Computed values

r²SCAN+rVV10 gives an AuAl2(111) contact to GaS monolayer an unrelaxed W_sep of 0.324 J m⁻², an interfacial spacing of 2.92 angstrom, a work function Φ of the contact of 4.40 eV and a vacuum level change (sheet-covered minus bare surface) of -0.262 eV.
r²SCAN+rVV10 gives a Sb(0001) contact to GeS monolayer an unrelaxed W_sep of 0.317 J m⁻², an interfacial spacing of 3.16 angstrom, a work function Φ of the contact of 4.30 eV and a vacuum level change (sheet-covered minus bare surface) of 0.0653 eV.